D022 Al$_3$Nb (No. 139)
functional: HSE06+D3
a-axis length: 3.771 angstrom
lattice parameter c: 8.444 angstrom
experimental value: a = 3.848, c = 8.615 Å (tetragonal)